| Compound | Symmetry | System | Theory | Result |
|---|---|---|---|---|
| Hf1 N6 Ti5 | No. 10 | W substituting for Ti (W(Ti)) (site 3 of 3), 10% W doping | GGA-PBEsol | density of states within about 0.4 eV of the Fermi energy 0.389 states/eV per atom |
| Fe1 Pt3 | No. 123 | Al substituting for Fe (Al(Fe)), 1 out of 8 | LDA | density of states within about 0.4 eV of the Fermi energy 0.955 states/eV per atom; spin polarisation near the Fermi level -2.85 %; total spin moment ms of the cell 4.133 μB; largest single-site spin moment (m_max) 3.079 μB |